First-principles data

Q: What does DFT-r2SCAN give for Bi6O8Te [R-3, rhombohedral]?
A: The cell volume per atom is 21.4 Å³ per atom.